{"formula": "F6 K1 Sn1 Tl1", "sg": "P3m1", "xc": "PBE", "bulk modulus B_0 [GPa]": 22}
{"formula": "Y2C2N4O", "sg": "C2/c", "xc": "MACE-MPA-0 (machine-learned potential)", "bulk modulus B_0 [GPa]": 134}